First-principles data

Ga3In3SSe5 (Cm, no. 8) ((001)-plane biaxial strain: +1.5%, cell clamped out of plane) was studied in HSE06+D3(BJ), where its computed bandgap energy equals 1.43 eV.
Within PET-MAD-S 1.6 (machine-learned potential), AlGaAs2 (P3m1, no. 156) ((0001) plane strained biaxially by +1%) is found to have a mean atomic volume of 23.3 Å3/atom.
Within r2SCAN+rVV10, LaSi (Pnma, no. 62) (same cell size and shape as ZrSi) is found to have a density of states within about 0.2 eV of the Fermi energy of 0.658 states/eV per atom.
Within HSE06, Ga2Zn2MgBa (P-3m1, no. 164) is found to have an elastic stiffness coefficient c33 of 83.91 GPa, an elastic stiffness coefficient c44 of 22.49 GPa, a ν (Hill average) of 0.236, a longitudinal wave velocity of the polycrystalline aggregate of 4.080 km/s, a polycrystalline transverse sound velocity of 2.399 km/s and a Debye temperature from elastic constants of 279.7 K.
CaSrO2 (P4/mmm, no. 123) (pressurized to 8 GPa) was studied in r2SCAN-L, where its computed bandgap energy equals 3.46 eV.
SrBa2S3 (Immm, no. 71) was studied in PET-MAD-S 1.6 (machine-learned potential), where its mean atomic volume equals 31.3 Å3/atom.
SiBiTe3 (P-31m, no. 162) was studied in LDA (remark: without LO-TO splitting), where its top zone-centre optical mode equals 498 1/cm.
Within PBEsol, AlB2N3 (Imm2, no. 44) (remark: without LO-TO splitting) is found to have a top zone-centre optical mode of 944 1/cm.
NbTe2 (R3m, no. 160) was studied in r2SCAN+rVV10, where its frequency of the lowest Γ-point optical mode (negative values denote imaginary frequencies) equals 100.0 1/cm.
Within PBEsol, Pd2MgCa2 (Immm, no. 71) ((001) plane strained biaxially by +1.6%) is found to have a density of states within about 0.2 eV of the Fermi energy of 0.422 states/eV per atom, an E_strained − E_unstrained of 4.214 meV atom⁻¹ and a mean biaxial stress (tension positive) of 1.858 GPa.
Within HSE06, SnScY (P4/nmm, no. 129) is found to have a compression modulus of 69 GPa.
Co4Fe (I4/m, no. 87) was studied in PBEsol+SOC, where its net magnetic moment μ equals 1.78 Bohr magnetons per atom. Measurements on Fe0.2Co0.8 (alloy) find a saturation moment per atom of 1.95 μB.